DFT results

HSE run on Hf4CuZn3 in P4/mmm, #123, (110) facet, 4.6 Å film finished: E_vac − E_F = 3.99 eV
GGA-PBEsol run on CaAuZn3 in Cmcm, (110) surface, 20.5 Å film finished: E_vac − E_F = 3.81 eV
r²SCAN run on MgInSnBi, (110) film, about 7 Å thick (on the ordered crystal's own axes), with Cd for the outermost In finished: E_vac − E_F = 4.14 eV
r²SCAN-L run on rock-salt GaTe in Fm-3m, (001) surface, 17.4 Å film finished: E_vac − E_F = 4.54 eV
GGA-PBEsol run on ScFe4Si2 in P42/mnm, #136, (001) facet, 9.3 Å film finished: E_vac − E_F = 4.70 eV
r²SCAN run on Ta2RuPt in I4/mmm, #139, (100) facet, 4.0 Å film finished: E_vac − E_F = 4.26 eV
HSE run on BaCaPb in Pnma, #62, (100) facet, 8.8 Å film (remark: doubtful: the cells may differ in a second way, such as a distortion that only some of them made, so their differences needn't come from the stated change) finished: E_vac − E_F = 3.65 eV
r²SCAN run on Ti2TaW2Mo4 in C2/m, #12, (100) facet, 12.7 Å film finished: E_vac − E_F = 4.21 eV
vdW-DF3-opt2 run on PdZrSb2 in P4/nmm, (100) surface, 8.5 Å film finished: E_vac − E_F = 4.60 eV
HSE03+SOC run on W2GeSi3 in P21/m, (100) surface, 9.1 Å film finished: E_vac − E_F = 4.56 eV
r²SCAN run on Zr in Fm-3m, #225, (110) facet, 14.2 Å film finished: E_vac − E_F = 3.18 eV [lab value: Zr (P63/mmc): work function = 4.09 eV]
HSE run on Ca2Au2Al, (100) film, about 15 Å thick (on the ordered crystal's own axes), with Cu for the outermost Au finished: E_vac − E_F = 2.63 eV
r²SCAN run on Au2Sn3 in P63/mmc, #194, (0001) facet, 13.1 Å film (remark: doubtful) finished: E_vac − E_F = 4.20 eV
GGA-PBEsol run on Ba4PdCuZn2 in P-6m2, (11-20) surface, 8.9 Å film finished: E_vac − E_F = 2.64 eV
WC run on NbNi2Al3 in P4/mmm, #123, (110) facet, 4.0 Å film finished: E_vac − E_F = 4.23 eV
vdW-DF2 run on ScAgSn in P-6m2, (11-20) surface, 9.3 Å film finished: E_vac − E_F = 4.60 eV
WC run on Ba2La4Sb3O2 in I4/mmm, (101) surface, 9.7 Å film finished: E_vac − E_F = 1.40 eV
PBEsol+SOC run on NpAs2 in P4/nmm, #129, (100) facet, 9.8 Å film finished: E_vac − E_F = 3.92 eV
r²SCAN run on Ta5Mo3 in P4/mmm, (110) surface, 9.1 Å film finished: E_vac − E_F = 4.69 eV
r²SCAN run on VPd2, (100) film, about 12 Å thick, with Pt for the outermost Pd finished: E_vac − E_F = 4.83 eV
r²SCAN+D3(BJ)-ATM+SOC run on Zr2Pd2Au in Cmcm, (001) surface, 7.3 Å film finished: E_vac − E_F = 3.98 eV
GGA-PBEsol run on Zr2PtGe in P21/m, #11, (010) facet, 7.8 Å film finished: E_vac − E_F = 3.93 eV
r²SCAN+D3(BJ)-ATM run on MgSc4PtCu2 in R-3m, #166, (10-10) facet, 4.0 Å film finished: E_vac − E_F = 3.21 eV
HSE03 run on ScCoTiSi2 in C2/m, #12, (010) facet, 7.7 Å film finished: E_vac − E_F = 4.32 eV
HSE run on SrInP in P4/nmm, #129, (100) facet, 10.7 Å film (remark: doubtful) finished: E_vac − E_F = 3.62 eV
optPBE-vdW run on BaPdAg2In4 in R-3m, #166, (10-10) facet, 4.0 Å film finished: E_vac − E_F = 3.88 eV
MVS run on TaMoN in Cm, #8, (010) facet, 5.9 Å film (remark: doubtful: the cells may differ in a second way, such as a distortion that only some of them made, so their differences needn't come from the stated change) finished: E_vac − E_F = 3.04 eV
TM run on Be2Hf in P6/mmm, (11-20) surface, 9.4 Å film finished: E_vac − E_F = 4.35 eV
LDA run on W2MoCo3 in Pmm2, #25, (110) facet, 4.3 Å film finished: E_vac − E_F = 5.01 eV
r²SCAN run on layered LiMoO2 in R-3m, (10-10) surface, 4.0 Å film finished: E_vac − E_F = 3.83 eV
r²SCAN+D3(BJ) run on NbW4S5Se5 in Cm, sheet, 2 layers (remark: doubtful) finished: E_vac − E_F = 5.68 eV
BEEF-vdW run on CoGaGe in F-43m, #216, (110) facet, 5.9 Å film finished: E_vac − E_F = 4.85 eV